* trigonal AcAl$_{2}$Si$_{2}$ [P-3m1, trigonal]: DFT (PBEsol) 300 K nanowire resistivity for a square cross section 8 nm on a side 25.5 uOhm cm
* tetragonal Zr$_{2}$SnSb$_{3}$ [P-4m2, tetragonal]: DFT (PBEsol) 300 K nanowire resistivity for a square cross section 8 nm on a side 52.9 uOhm cm
* V2CP MAX phase [P63/mmc]: DFT (PBEsol) 300 K nanowire resistivity for a square cross section 8 nm on a side 29.1 uOhm cm
* LiThSb2 [P4/nmm]: DFT (PBEsol) 300 K nanowire resistivity for a square cross section 8 nm on a side 40.0 uOhm cm